DFT results

1. amorphous In-Ga-Zn oxide (In:Ga:Zn = 1:1:2), Zn atom (neighbours O at 1.94, 1.94 and 2.03 Å; H at 1.76 Å; nearest metal In at 3.08 Å; 1.76 Å from the defect) at an O vacancy holding two H (charge +2; as one H on metal and a hydroxyl; the missing O was bonded to 2 In and 2 Zn; nearest metals Zn at 1.9 Å, In at 2.2 Å, In at 2.5 Å, Zn at 2.6 Å and Ga at 3.3 Å): LAK on r2SCAN geometries (remark: such values missed their lab check; a learned potential made the glass) ⁶⁷Zn NMR quadrupolar coupling parameter C_Q -21.6 MHz, asymmetry parameter η of the electric field gradient tensor 0.69